r2SCAN+rVV10 gives tetragonal (P4mm) PbTiO₃(001) sandwiched between short-circuited Rh(001) electrodes (16 cation planes thick, ending in TiO2 below and PbO above, fcc Rh strained to fit the film, abrupt single-domain model, polarized away from the top interface) (remark: not checked against measurements; carriers spilled into the film in r2SCAN+rVV10, so barriers and fields reflect a pinned band edge, not the interface) an out-of-plane polarization ratio P_mid-film/P_bulk of 71 %.
r2SCAN+rVV10 predicts that a shorted capacitor of polar (Pca21) Hf0.5Zr0.5O2 (111) between Rh(111) electrodes (6 cation planes thick, ordered alloy, fcc Rh strained to fit the film, abrupt single-domain model, polarization counted from cubic fluorite, with 1 O added for each outermost cation at its top interface, polarized away from the top interface) (remark: not checked against measurements) has an out-of-plane polarization ratio P_mid-film/P_bulk of 70 %.
r2SCAN+rVV10 gives a shorted thin-film capacitor of wurtzite-structured Al₀.₆₇Sc₀.₃₃N(0001) with Ti-terminated TiN(111) as top and bottom electrodes (8 cation planes thick, ordered alloy with zigzag chains of the rarer cation, rock-salt TiN strained to fit the film, single domain, with Mg in place of all the outermost cations at its top interface, polarized toward the top interface) (remark: not checked against measurements; the electrode is strained by up to 5.6%; an interface reacted) an out-of-plane polarization ratio P_mid-film/P_bulk of 103 %.
r2SCAN+rVV10 predicts that tetragonal (P4mm) PbZr₀.₅Ti₀.₅O₃(001) sandwiched between short-circuited Cu(001) electrodes (16 cation planes thick, ending in (Zr,Ti)O2 below and PbO above, ordered alloy, fcc Cu strained to fit the film, single domain, polarized away from the top interface) (remark: not checked against measurements; an interface reacted) has an out-of-plane polarization ratio P_mid-film/P_bulk of 96 %.